Simulation summary

## CMgNbSc2 (P4/mmm)
r2SCAN results
orbital-resolved DOS at E_F for Sc 3d (eV⁻¹ per Sc atom): 0.59
orbital-resolved DOS at E_F for Nb 4d (eV⁻¹ per Nb atom): 0.95
orbital-resolved DOS at E_F for C 2p (eV⁻¹ per C atom): 0.12

## F12HI2K (I4/mcm)
r2SCAN shifted to the HSE06 gap results
direct absorption edge (α = 1 μm⁻¹): 6.52 eV
calculated blueshift of the absorption onset from the bandgap: 0.08 eV
direct absorption edge (α = 10 μm⁻¹): 6.69 eV
α_direct at λ = 589 nm: 0.00 per μm
ideal solar cell efficiency for a 0.5 μm thick absorber with direct absorption only: 0.0 %

## MgSnTa (P4/nmm)
r2SCAN results
atomic volume: 21 Å³ per atom

## ordered Hf0.5Zr0.5Bi2 (P2/m)
r2SCAN+rVV10 results
Bader partial charge averaged over Hf sites: 0.84 e
Bader partial charge averaged over Zr sites: 0.96 e
Bader partial charge averaged over Bi sites: -0.45 e